Simulation summary

According to PBEsol, a foreign Au atom on the (111) crystal face of nickel (space group Fm-3m) (Au adatom bound to the {100}-microfaceted (A) step of unreconstructed (557), terrace width 12.0 Å, Au spacing 7.3 Å along the step) has an Au site moment, m(Au) of 0.0 μ_B.